DFT results

Q: What does PBEsol give for InGa5Sb3As3 (Pmm2, #25)?
A: The Voigt–Reuss–Hill shear modulus is 31.44 GPa, the polycrystalline Young's modulus (Hill) is 79.42 GPa, the Poisson's ratio (Hill) is 0.263, the Vickers hardness H_V from an empirical formula is 4.747 GPa, the v_L (polycrystal) is 4.212 km s⁻¹ and the polycrystalline transverse sound velocity is 2.388 km s⁻¹.

Q: What does PBEsol give for Ba2MoWO6 (Fm-3m) (remark: doubtful)?
A: The Voigt–Reuss–Hill shear modulus is 95.78 GPa, the polycrystalline Young's modulus (Hill) is 246.7 GPa, the elastic stiffness coefficient c11 is 355.4 GPa, the elastic stiffness coefficient c12 is 112.6 GPa, the elastic stiffness coefficient c44 is 81.69 GPa and the Poisson's ratio (Hill) is 0.288.

Q: What does r2SCAN give for LaHfBiO6 (P312, #149)?
A: The Voigt–Reuss–Hill shear modulus is 50.67 GPa, the polycrystalline Young's modulus (Hill) is 134.2 GPa, the elastic stiffness coefficient c11 is 232.9 GPa, the elastic stiffness coefficient c12 is 121.9 GPa and the elastic stiffness coefficient c13 is 90.73 GPa.

Q: What does r2SCAN give for BaMgPH (P4/nmm) (on the lattice of BaMgAsH)?
A: The Voigt–Reuss–Hill shear modulus is 25.14 GPa, the polycrystalline Young's modulus (Hill) is 60.71 GPa, the elastic stiffness coefficient c11 is 89.32 GPa, the elastic stiffness coefficient c12 is 4.92 GPa and the elastic stiffness coefficient c13 is 20.98 GPa.

Q: What does PET-OMAD-S (machine-learned potential) give for W3SiC (Cmcm, #63)?
A: The Voigt–Reuss–Hill shear modulus is 81.52 GPa, the polycrystalline Young's modulus (Hill) is 222.0 GPa, the Poisson's ratio (Hill) is 0.362, the v_L (polycrystal) is 4.981 km s⁻¹, the polycrystalline transverse sound velocity is 2.319 km s⁻¹ and the θ_D from elastic constants is 331.0 K.

Q: What does PET-MAD-S 1.6 (machine-learned potential) give for ZrTi2Mo (P4/mmm)?
A: The Voigt–Reuss–Hill shear modulus is 25.89 GPa, the polycrystalline Young's modulus (Hill) is 72.05 GPa, the elastic stiffness coefficient c11 is 170.3 GPa, the elastic stiffness coefficient c12 is 92.79 GPa, the elastic stiffness coefficient c13 is 86.93 GPa and the elastic stiffness coefficient c33 is 133.5 GPa.

Q: What does SevenNet-l3i5+D3(BJ) (machine-learned potential) give for Cd4HfSiO8 (P2/m, #10)?
A: The Voigt–Reuss–Hill shear modulus is 49.31 GPa, the polycrystalline Young's modulus (Hill) is 133.8 GPa, the Poisson's ratio (Hill) is 0.356, the v_L (polycrystal) is 5.362 km s⁻¹, the polycrystalline transverse sound velocity is 2.534 km s⁻¹ and the θ_D from elastic constants is 369.6 K.

Q: What does MACE-MPA-0 (machine-learned potential) give for Ti4Pd3Au (Pm)?
A: The Voigt–Reuss–Hill shear modulus is 37.90 GPa, the polycrystalline Young's modulus (Hill) is 104.0 GPa, the Poisson's ratio (Hill) is 0.372, the v_L (polycrystal) is 4.524 km s⁻¹, the polycrystalline transverse sound velocity is 2.040 km s⁻¹ and the θ_D from elastic constants is 271.1 K.

Q: What does PET-OMAD-S (machine-learned potential) give for LaPdPb (P-6m2, #187)?
A: The Voigt–Reuss–Hill shear modulus is 11.61 GPa, the polycrystalline Young's modulus (Hill) is 33.04 GPa, the elastic stiffness coefficient c11 is 113.0 GPa, the elastic stiffness coefficient c12 is 108.0 GPa, the elastic stiffness coefficient c13 is 46.44 GPa and the elastic stiffness coefficient c33 is 71.12 GPa.

Task: estimate the MACE-MPA-0 (machine-learned potential) result for V2Nb7 (C2/m, #12) (at 2 GPa).
Answer: Voigt–Reuss–Hill shear modulus 20.99 GPa, polycrystalline Young's modulus (Hill) 60.48 GPa, Poisson's ratio (Hill) 0.441, v_L (polycrystal) 4.945 km s⁻¹, polycrystalline transverse sound velocity 1.606 km s⁻¹ and θ_D from elastic constants 211.4 K

Q: What does MACE-MPA-0 (machine-learned potential) give for Co3Ru2Cu2 (C2/m, #12)?
A: The Voigt–Reuss–Hill shear modulus is 86.98 GPa, the polycrystalline Young's modulus (Hill) is 226.3 GPa, the Poisson's ratio (Hill) is 0.301, the v_L (polycrystal) is 5.551 km s⁻¹, the polycrystalline transverse sound velocity is 2.963 km s⁻¹ and the θ_D from elastic constants is 429.0 K.

Task: estimate the PET-OMAD-S (machine-learned potential) result for ZrAu2Al (Fm-3m, #225).
Answer: Voigt–Reuss–Hill shear modulus 16.10 GPa, polycrystalline Young's modulus (Hill) 46.49 GPa, elastic stiffness coefficient c11 148.8 GPa, elastic stiffness coefficient c12 131.0 GPa, elastic stiffness coefficient c44 23.95 GPa and Poisson's ratio (Hill) 0.443

Q: What does PET-OMAD-S (machine-learned potential) give for In3Ga2As2Sb3 (Cm, #8)?
A: The Voigt–Reuss–Hill shear modulus is 23.01 GPa, the polycrystalline Young's modulus (Hill) is 59.50 GPa, the Poisson's ratio (Hill) is 0.293, the Vickers hardness H_V from an empirical formula is 3.475 GPa, the v_L (polycrystal) is 3.738 km s⁻¹ and the polycrystalline transverse sound velocity is 2.023 km s⁻¹.

Task: estimate the PET-OMAD-S (machine-learned potential) result for Pt5Zn3 (Pbam, #55).
Answer: Voigt–Reuss–Hill shear modulus 63.08 GPa, polycrystalline Young's modulus (Hill) 171.6 GPa, Poisson's ratio (Hill) 0.360, v_L (polycrystal) 4.111 km s⁻¹, polycrystalline transverse sound velocity 1.922 km s⁻¹ and θ_D from elastic constants 265.8 K

Task: estimate the r2SCAN result for Ga2Al2NP3 (P3m1).
Answer: Voigt–Reuss–Hill shear modulus 54.96 GPa, polycrystalline Young's modulus (Hill) 139.8 GPa, elastic stiffness coefficient c11 172.7 GPa, elastic stiffness coefficient c12 70.85 GPa and elastic stiffness coefficient c13 51.77 GPa

Q: What does PET-MAD-S 1.6 (machine-learned potential) give for SrLa3Te4 (Cmmm, #65)?
A: The Voigt–Reuss–Hill shear modulus is 13.13 GPa, the polycrystalline Young's modulus (Hill) is 36.13 GPa, the Poisson's ratio (Hill) is 0.375, the v_L (polycrystal) is 3.279 km s⁻¹, the polycrystalline transverse sound velocity is 1.464 km s⁻¹ and the θ_D from elastic constants is 151.3 K.